Simulation summary

optB88-vdW//rev-vdW-DF2 predicts that the reaction HCOOH* → HCOO* + H* on Ru(0001) precovered with 1.3 dmbd per nm² (1.59 nm² cell, dmbd: 2,3-dimethylbutadiene) (remark: the same calculation in rev-vdW-DF2 missed its lab check on clean surfaces' barriers) has a forward barrier Ea,fwd, referenced to the adsorbed reactant of 0.15 eV and an ETS − E(separately adsorbed products) of 1.30 eV.
rev-vdW-DF2 predicts that solid Fe(C17H29)(C7H19Si2) (C17H29 has SMILES CC(C)(C)c1cc(C(C)(C)C)[c-](C(C)(C)C)c1, C7H19Si2 has SMILES C[Si](C)(C)[CH-][Si](C)(C)C) (molecular crystal, space group P21/c, 4 formula units per primitive cell) (remark: this method missed its lab check on differences between like compounds; this functional's sublimation energies depend on the pseudopotentials) has a sublimation energy at 0 K without ZPE of 141.8 kJ mol⁻¹, a Δ_subH at 298 K (approximated by static Δ_subE − 2RT) of 136.9 kJ mol⁻¹, a cohesive energy of the crystal relative to unrelaxed molecules of 145.3 kJ mol⁻¹ and a ΔE_relax (isolated molecule, crystal geometry → optimized geometry) of -3.5 kJ mol⁻¹.
DD-r²SCAN gives Sc on Si's site in Si2N2O (Cmc21) (net spin 1 μB at charge 0 and 0 μB at charge -1) (remark: such values missed their lab check) an E(q = 0, Req of q = -1) − E(q = 0, Req of q = 0) of 1.07 eV, a SHR in charge state 0, from the geometry of charge state -1 of 23, an effective vibrational quantum ħΩ at charge 0 along the generalized coordinate Q between charge states 0 and -1 of 40 meV, an E(q = -1, Req of q = 0) − E(q = -1, Req of q = -1) of 1.29 eV, a SHR in charge state -1, from the geometry of charge state 0 of 23 and an effective vibrational quantum ħΩ at charge -1 along the generalized coordinate Q between charge states 0 and -1 of 49 meV.
HSE06 gives Mn substituting for Al in alpha-aluminium oxide (charge +1, spin 3/2, about C3 symmetry, nucleus: Al with 6 O at 1.85 to 1.96 Å, 3.28 Å from the atom with the most spin, mean of 3 alike) (remark: the isotropic part lacks core polarization) a principal ²⁷Al hyperfine coupling of smallest magnitude of 1.36 MHz, an aluminum-27 A-tensor principal value ranked second by magnitude of 1.43 MHz and a principal ²⁷Al hyperfine coupling of largest magnitude of 3.54 MHz.
r²SCAN gives a Zn atom (with a share of the trapped electrons; neighbours O at 1.92, 1.99 and 2.00 Å; nearest metal Zn at 2.55 Å; 1.64 Å from the defect) at an O vacancy (charge 0; the missing O was bonded to 1 Ga and 3 Zn; nearest metals Zn at 1.6 Å, Zn at 1.6 Å, Zn at 1.9 Å, Ga at 2.2 Å and Ga at 3.2 Å) in amorphous gallium-zinc oxide (1:1 Ga:Zn) (remark: a learned potential made the glass) an additional s electron count in the atom's sphere compared with its defect-free value of 0.05.
rev-vdW-DF2 predicts that CH3OH adsorbed on the Mo(110) surface with 2.3 preadsorbed EtCp ligands per nm² (1.75 nm² cell) (remark: this method missed its lab check on clean surfaces) has an energy of adsorption (negative = exothermic) of -0.48 eV.
r²SCAN+rVV10 on r²SCAN geometries gives cobalt interstitial in amorphous WO3 (charge +3, Fermi level at mid-gap, mean over cells' lowest sites) (remark: not checked against measurements; a learned potential made the glass; the glass settled further in some cells) an incorporation energy with respect to bulk Co of -2.56 eV and a solution energy relative to a free cobalt atom of -7.45 eV.
G0W0@ωB97X-D3(BJ)//ωB97X-D3(BJ) gives gaseous ReF2 (name: rhenium difluoride) (remark: not checked against measurements) an electron binding energy of occupied level 7, numbered downward from the highest with degenerate levels taken together of 15.4 eV, an electron binding energy of occupied level 8, numbered downward from the highest with degenerate levels taken together of 16.0 eV, an electron binding energy of occupied level 9, numbered downward from the highest with degenerate levels taken together of 16.5 eV, an electron binding energy of occupied level 10, numbered downward from the highest with degenerate levels taken together of 35.0 eV and an electron binding energy of occupied level 11, numbered downward from the highest with degenerate levels taken together of 35.5 eV.
G0W0@ωB97X-D3(BJ)//ωB97X-D3(BJ) gives gaseous SnCl(NMe2) (name: chloro(dimethylamido)tin) (remark: not checked against measurements) an electron binding energy of occupied level 8, numbered downward from the highest with degenerate levels taken together of 15.3 eV, an electron binding energy of occupied level 9, numbered downward from the highest with degenerate levels taken together of 15.6 eV, an electron binding energy of occupied level 10, numbered downward from the highest with degenerate levels taken together of 16.6 eV, an electron binding energy of occupied level 11, numbered downward from the highest with degenerate levels taken together of 20.4 eV, an electron binding energy of occupied level 12, numbered downward from the highest with degenerate levels taken together of 23.0 eV and an electron binding energy of occupied level 13, numbered downward from the highest with degenerate levels taken together of 23.9 eV.
r²SCAN on HSE06 geometries gives B substituting for Si complexed with B substituting for Si in zircon-type hafnium orthosilicate (charge -1, spin 1/2, about C1 symmetry, nucleus: B with 4 O at 1.44 to 1.63 Å, part of the defect, 1.63 Å from the atom with the most spin) (remark: this charge is never the stable one) an e²qQ/h for ¹¹B of 1.65 MHz and an atomic spin population (Voronoi partitioning) of -0.016 electrons.
r²SCAN on r²SCAN+rVV10 geometries gives a C atom (in C2F3O2; bonded to 3 F and C) of reacted CF3COOH (split into C2F3O2 (on Cu) and H (on O)) on clean (111) surface of Cu2O (coverage 0.81 per nm²) (remark: another termination may be more stable; the surface is metastable, as it has a lower form; includes a rearrangement of the slab; other products may be lower; less sure, as electrons probably drifted into a level that the hole pulls down) a Bader charge of C with the core hole (hole charge included) of 0.94 e and a gain in QTAIM electron population of the adsorbate due to the core hole (exaggerates the charge transfer) of 0.20.
r²SCAN+rVV10 predicts that one Cl2 molecule in TiSi2O6 glass (at one cell's lowest site, centred 3.08 Å from the nearest atom of the undisturbed glass, closest contact Cl to Ti 2.97 Å, at rest) (remark: a learned potential made the glass; for the intact gas, which may also react with the glass) has a highest harmonic frequency of the guest (host atoms fixed) of 540 1/cm, a 2nd highest harmonic vibrational wavenumber of the guest in the rigid glass of 110 1/cm, a 3rd highest guest harmonic frequency in the frozen-host approximation of 90 1/cm, an ω_harm of the guest (4th highest mode, fixed host) of 80 1/cm, an ω_harm of the guest (5th highest mode, fixed host) of 60 1/cm and an ω_harm of the guest (6th highest mode, fixed host) of 40 1/cm.
optB88-vdW//rev-vdW-DF2 gives the surface reaction SiH3Cl_ad → SiH3_ad + Cl_ad on Si-terminated Mo3Si(110) in the presence of 17.7 coadsorbed F per nm² (1.35 nm² cell) (remark: not checked against measurements; the surface itself rearranges; the layer rearranges into a higher form than its reference, and a lower one may exist) a reaction energy E_rxn, non-interacting separate adsorbates of 2.17 eV.
r²SCAN+rVV10//rev-vdW-DF2 predicts that the reaction NiCp(NO)* → Ni(cyclo[CCHCHCHCH])(NO)* + H* on Al-terminated NiAl(100) (remark: the same calculation in rev-vdW-DF2 missed its lab check; an adsorbate's ring lies on the surface, and has nearly left its metal; it probably has a faster way to split) has a forward barrier Ea,fwd, referenced to the adsorbed reactant of 1.46 eV.
r²SCAN gives an O atom (bonded to 2 In and 1 Ga; 3.76 Å from the defect) at interstitial H (charge -1; as H on metal; nearest metals In at 1.8 Å, Ga at 1.9 Å, Ga at 2.7 Å, Ga at 3.2 Å and In at 3.2 Å) in amorphous In-Ga-Zn-O (In:Ga:Zn = 2:1:1) (remark: such values missed their lab check; a learned potential made the glass; the structure isn't a minimum in HSE06; usually not the lowest form at this charge; includes a lasting rearrangement of the glass) a C_Q(¹⁷O) of 4.46 MHz and a ηQ of 0.75.
r²SCAN+rVV10 predicts that a Ge atom (in GeH3; bonded to 3 H, and to O of the surface) of reacted GeH4 (split into GeH3 (on O) and H (on Ga)) on bare β-Ga2O3(010) (coverage 0.73 per nm²) (remark: the surface is metastable, as it has a lower form; other products may be lower) has a distance from Ge to its nearest bonded H neighbour of 1.52 angstrom, a maximum Ge–H bond length of 1.53 angstrom, a Ge–O(surf) bond length of 1.82 angstrom and a height h above the top non-H atom of the adsorbate-free slab of 1.6 angstrom.